crystal, space group, case, functional, remark, net spin moment of the cell [μB], largest spin moment on one atom [μB]
YInV₂O₈, "I4̄, no. 82", "neutral vacancy on the vanadium sublattice (v_V) (site 2 of 2), simulation box of 24 atoms", rSCAN, -, 5, 0.902
PbTi3O8, Cmmm, "neutral Ti vacancy (site 1 of 2), 24-atom cell", DFT (PBEsol), -, 3.997, 0.514
Ga2CS, P3m1, "neutral Ga vacancy (3-fold site), under +2% of biaxial strain in the (0001) plane (on the ordered crystal's own axes), 36-atom cell", DFT (PBE), doubtful, 0.500, 0.043
KBe₂BO₃F₂, "R32, no. 155", "neutral vacancy on the fluorine sublattice (V_F), simulation box of 36 atoms", DFT (PBEsol), -, 1, 0.052
t-HfO₂, -, "yttrium dopant on a hafnium site (Y_Hf), (001)-oriented, in-plane biaxial strain of +0.75%, 1 of 8 sites doped", r2SCAN+rVV10, -, 1, 0.078
BiBr₃, "P3̄1m, no. 162", "tellurium dopant on a bromine site (Te_Br), Te doping level: 16.7%", PBE+D3(BJ), -, 1, 0.414
Na₆PBi, "P6̄m2, no. 187", "neutral vacancy on the sodium sublattice (V_Na) (3-fold site), simulation box of 24 atoms", PBE+D3(BJ), "doubtful: the moment doesn't fit the electron count, so bands are partly filled on this k-mesh", 0.556, 0.144
W₃MoS₄Se₄, "P3m1, no. 156", "bismuth dopant on a sulfur site (Bi_S) (site 3 of 4), substituted fraction x = 1/12", DFT (PBE), doubtful, 0.492, 0.136